HSE06 run on InSc2Y3N6 in C2/m, ε = +3.6% along [010], all other strain components zero finished: calculated E_gap = 1.67 eV
HSE06 run on AlAuS2 in R-3m finished: calculated E_gap = 2.48 eV
r²SCAN run on GaAgSTe in Cc finished: calculated E_gap = 1.06 eV
EV93 run on In3NO3 in R-3m finished: calculated E_gap = 0.52 eV
HISS+SOC run on SnCs2Cl2I2 in I4/mmm, ε_biax = +1.6% in the (100) plane, all other strains zero finished: calculated E_gap = 2.18 eV [experiment: unstrained SnCs2Cl2I2 (I4/mmm): optical gap = 2.62 eV (powder, diffuse reflectance)]
DD-RSH-CAM run on Al3Ga3P4Sb2 in Pmm2 finished: calculated E_gap = 1.40 eV
r²SCAN run on Nb2VAu in Ama2, on the lattice of Nb2VRh finished: calculated E_gap = 0.00 eV
rev-vdW-DF2 run on In2Mg in P-62m finished: calculated E_gap = 0.00 eV
HSE06 run on Sn2CGe in P63mc, ε_biax = -3.6% in the (10-10) plane, all other strains zero finished: calculated E_gap = 0.00 eV
rSCAN run on CaYSe2 in P4/mmm finished: calculated E_gap = 0.00 eV
HSE06+D3(BJ) run on thionyl difluoride in Pca21 finished: calculated E_gap = 7.02 eV
DSH run on Sc2AgRbS4 in P-6m2 finished: calculated E_gap = 3.38 eV